Q: What does HSE03 give for LaYH2I4 (C2/m)?
A: The calculated bandgap energy is 3.41 eV.

Q: What does TM give for YSc2GaN4 (P1) (Cm atomic arrangement with 46% mixed pairs)?
A: The calculated bandgap energy is 0.70 eV.

Q: What does DFT-PBEsol give for Ti3Sn (Pmmn) (uniaxial [001] strain of +2%)?
A: The calculated bandgap energy is 0.00 eV.

Q: What does DFT-HSE06 give for LaIrGaSi (Cmcm)?
A: The calculated bandgap energy is 0.00 eV.